Simulation summary

Al in I4/mmm, Ru on a lattice site, doped with 6.25% ruthenium / WC+SOC / mean density of states in a window of roughly ±0.4 eV centred on EF 0.440 states/eV per atom
titanium ruthenium tin germanide Ti4Ru8Sn3Ge in Pm-3m / DFT (r2SCAN) / volume 15.0 Å³ per atom
Ti4Fe in I4/m, (100) surface, 7.1 Å film / r2SCAN+rVV10 / mean density of states in a window of roughly ±0.2 eV centred on EF 1.272 states/eV per atom
CaY8 in I4/mmm, (110) surface, 22.6 Å film / DFT (r2SCAN) / work function 2.76 eV